Calculated properties

orthorhombic C₈H₁₈BrLiN₂O₄ (space group #43) | r2SCAN+rVV10 (remark: without LO-TO splitting) | ω_max(Γ) 3167 cm-1
triclinic CuDy₂Ge₄O₁₂ (space group #2) | HSE06 | optical dielectric constant 3.23 | refraction index 1.80 | optical birefringence 0.071 | sub-bandgap reflectance 0.081 | electronic polarisability 25.5 Å³ per formula unit